Computed values

compound & space group & system & functional & result \\
\hline
monoclinic CaGe$_2$O$_5$ & - & Sr$_\text{Ca}$ center, 1 of 4 replaced & HISS & theoretical maximum gap around the Fermi energy 5.856 eV; theoretical E$_{LUMO}$ − E$_{HOMO}$ 5.856 eV \\
L12 TiAl3 & Pm-3m & (111) surface, 9.1 Å film & MS-PBEl & WF 4.23 eV \\
CaTlSbCl$_6$(11$\bar{2}$0) surface & P312 & 3.5 Å thin film & HSE06 & ionisation energy 7.21 eV \\
HfLiAu$_3$Hg & Cm & - & vdW-DF-cx & DOS within ~0.4 eV of E$_F$ 0.366 states/eV per atom \\